Calculated properties

When tetragonal Au7Ca2In (No. 115) is calculated with r²SCAN, the nearest-neighbour Au–Au distance is 2.67 Å, the first-neighbor distance r(Au–In) is 2.85 Å and the first-neighbor distance r(Ca–Au) is 3.10 Å.
When trigonal ordered Cd0.5Zn0.5Te (No. 156) is calculated with HSE06, the calculated lowest direct bandgap is 1.69 eV, the bandgap calculated with spin–orbit coupling (SOC) is 1.38 eV and the calculated min. direct gap (incl. SOC) is 1.38 eV.
We ran r²SCAN+rVV10 on orthorhombic As2NiSr3 (No. 62) and found that its ⟨q_Bader⟩(Sr) is 1.32 e, its ⟨q_Bader⟩(Ni) is -0.50 e and its ⟨q_Bader⟩(As) is -1.73 e.
We ran r²SCAN on tetragonal F8GdLi2Sm (No. 82) (remark: 4f levels left out) and found that its convex hull distance ΔE_hull is 9 meV atom⁻¹, its calculated density is 5.25 g/cm³ and its net magnetic moment excluding Sm 4f moments is 7 μB per formula unit.
We ran r²SCAN+rVV10 on C12H11BrN2O2 (P-1) and found that its E(VB) − E(VB−1) is 0.23 eV.
We ran r²SCAN on orthorhombic In3Sr2Y (No. 65) and found that its ε2 at 0.5 eV excluding the intraband (Drude) term is 56, its ε2 at 0.75 eV excluding the intraband (Drude) term is 29, its ε2 at 1 eV excluding the intraband (Drude) term is 20, its ε2 at 1.25 eV excluding the intraband (Drude) term is 18, its ε2 at 1.5 eV excluding the intraband (Drude) term is 19 and its ε2 at 2 eV excluding the intraband (Drude) term is 21.
When orthorhombic Au3Ba2Cu (No. 69) is calculated with r²SCAN, the DOS at the Fermi level is 0.32 per eV per atom.
When trigonal Ba2CF2N2 (No. 164) is calculated with GW (G0W0@r²SCAN), the calculated lowest direct bandgap is 5.97 eV, the quasiparticle residue at the top of the valence band is 0.80, the spectral weight of the quasiparticle peak at the CBM is 0.87, the bandgap calculated with spin–orbit coupling (SOC) is 5.88 eV and the calculated min. direct gap (incl. SOC) is 5.95 eV.
We ran HSE06 on monoclinic F2SbV (No. 12) and found that its magnitude of the largest V magnetic moment within atomic spheres is 2.26 Bohr magnetons.
When hexagonal C6CoN6Pr (No. 194) is calculated with r²SCAN, the Pr 5d orbital occupancy per atom is 1.2, the band center ε_5d − E_VBM of occupied Pr states is -3.29 eV, the Co 3d orbital occupancy per atom is 7.6, the band center ε_3d − E_VBM of occupied Co states is -1.61 eV, the C 2p orbital occupancy per atom is 2.4 and the band center ε_2p − E_VBM of occupied C states is -2.69 eV.
When cinnabar-type HgO is calculated with r²SCAN+rVV10, the Hg 5d orbital occupancy per atom is 9.7, the band center ε_5d − E_VBM of occupied Hg states is -5.52 eV, the O 2p orbital occupancy per atom is 5.1 and the band center ε_2p − E_VBM of occupied O states is -2.53 eV.
When hexagonal RhScSn (No. 189) is calculated with r²SCAN, the Sn 5p orbital occupancy per atom is 2.9 and the centroid of the occupied Sn 5p PDOS (EF = 0) is -2.99 eV.
We ran r²SCAN on monoclinic Ag3AmF8 (No. 12) and found that its first-neighbor distance r(Am–F) is 2.17 Å and its first-neighbor distance r(Ag–F) is 2.18 Å.
We ran r²SCAN on Sr2Pd2Al (Fdd2) and found that its ⟨q_Bader⟩(Sr) is 1.30 e, its ⟨q_Bader⟩(Pd) is -1.69 e and its ⟨q_Bader⟩(Al) is 0.78 e.
When HoHSe (P-6m2) is calculated with r²SCAN, the m*_DOS (electrons) is 0.29 m0, the effective DOS Nc (T = 300 K) is 3.8e+18 cm^-3, the splitting between the lowest and second-lowest conduction bands is 1.99 eV, the hole mass is 0.24 m0, the density-of-states mass md* for holes is 0.30 m0 and the effective valence band density of states (300 K) is 4.2e+18 cm^-3.
We ran r²SCAN on alpha-Gd2S3 and found that its ΔHf is -2.35 eV per atom.
We ran r²SCAN on monoclinic GeInKO4 (No. 11) and found that its E(VB) − E(VB−1) is 0.33 eV.
We ran r²SCAN+rVV10 on monoclinic C10H15N3O2 (No. 13) and found that its elastic constant C11 is 21.5 GPa, its elastic constant C12 is 12.2 GPa, its elastic constant C13 is 12.8 GPa, its elastic constant C22 is 17.5 GPa, its elastic constant C23 is 10.6 GPa and its elastic constant C33 is 14.6 GPa.
When monoclinic Bi2O16Te2W3 (No. 15) is calculated with HSE06, the calculated lowest direct bandgap is 4.21 eV, the bandgap calculated with spin–orbit coupling (SOC) is 3.95 eV and the calculated min. direct gap (incl. SOC) is 4.02 eV.
We ran r²SCAN on orthorhombic MgZn10Zr (No. 47) and found that its ΔHf is -0.14 eV per atom.
When cubic NiRhTaZn (No. 216) is calculated with r²SCAN, the ⟨q_Bader⟩(Ta) is 1.38 e, the ⟨q_Bader⟩(Ni) is -0.43 e, the ⟨q_Bader⟩(Rh) is -1.15 e and the ⟨q_Bader⟩(Zn) is 0.21 e.
When monoclinic Cu2NiO5Si (No. 12) is calculated with HSE06, the calculated lowest direct bandgap is 3.60 eV.
When GdGaF6 (R-3) is calculated with r²SCAN, the convex hull distance ΔE_hull is 56 meV atom⁻¹, the cohesive energy per atom is 5.12 eV per atom and the calculated density is 4.67 g/cm³.
We ran r²SCAN on Ni2Pt8Au (C2/m) and found that its Ni atomic magnetic moment μ(Ni) is 1.15 Bohr magnetons and its Au atomic magnetic moment μ(Au) is 0.03 Bohr magnetons.
We ran r²SCAN on Zr2ZnP (P21/m) and found that its DOS at the Fermi level is 0.44 per eV per atom.
When Rb2Na2CdP2 (R-3m) is calculated with r²SCAN with spin–orbit coupling, the valence-band spin-splitting energy is 0.00 meV, the α (VB spin splitting) is 0.00 eV Å, the spin splitting ΔCB is 0.00 meV and the conduction band spin splitting parameter αc is 0.00 eV Å.
When monoclinic Ag2BaSe2SiTe2 (No. 5) is calculated with r²SCAN with spin–orbit coupling, the valence-band spin-splitting energy is 7 meV, the α (VB spin splitting) is 0.29 eV Å, the spin splitting ΔCB is 5 meV and the conduction band spin splitting parameter αc is 0.21 eV Å.
When RbTl2MoBr8 (P2/m) is calculated with r²SCAN+U+rVV10, the Rb-site Vzz is 2.53 ×10²¹ V/m², the ηQ(Rb) is 0.87, the magnitude of CQ(Rb) is 8.17 MHz, the highest nuclear quadrupole resonance frequency of rubidium is 4.57 MHz, the Tl-site Vzz is 7.68 ×10²¹ V/m² and the ηQ(Tl) is 0.45.
When FeIr3Al4 (P4/mmm) is calculated with r²SCAN, the ε2 at 0.5 eV excluding the intraband (Drude) term is 22, the ε2 at 0.75 eV excluding the intraband (Drude) term is 12, the ε2 at 1 eV excluding the intraband (Drude) term is 12, the ε2 at 1.25 eV excluding the intraband (Drude) term is 13, the ε2 at 1.5 eV excluding the intraband (Drude) term is 16 and the ε2 at 2 eV excluding the intraband (Drude) term is 15.
When tetragonal CdCuF6Tl2 (No. 139) is calculated with r²SCAN+U, the Tl 6s orbital occupancy per atom is 1.9, the band center ε_6s − E_VBM of occupied Tl states is -2.13 eV, the Tl 6p orbital occupancy per atom is 0.5, the band center ε_6p − E_VBM of occupied Tl states is -3.08 eV, the Cu 3d orbital occupancy per atom is 9.1 and the band center ε_3d − E_VBM of occupied Cu states is -3.02 eV.
When hexagonal Al3Ce2Re (No. 194) is calculated with r²SCAN, the Re-site Vzz is -2.90 ×10²¹ V/m², the ηQ(Re) is 0.30, the magnitude of CQ(Re) is 136 MHz, the highest nuclear quadrupole resonance frequency of rhenium is 40.1 MHz, the Al-site Vzz is -2.35 ×10²¹ V/m² and the ηQ(Al) is 0.09.
When LiAgCuF6 (C2/c) is calculated with r²SCAN, the volume per atom is 11.6 A^3/atom.